| Compound | Case | Functional | Remark | EA [eV] |
|---|---|---|---|---|
| SnGeSeTe | freestanding sheet, in-plane uniaxial ε = -0.8%, ⊥ shortest lattice translation | DFT (LDA) | doubtful | 3.48 |